| Formula | Space group | System | Theory | Volume per atom [Å3/atom] |
|---|---|---|---|---|
| Hg4ZnSeTe4 | R3m | uniaxially strained by -1% along [0001] | r²SCAN | 32.8 |
| Ti2Mo2Ru | I4/mmm | uniaxially strained by -2.4% along [100] | r²SCAN | 15.0 |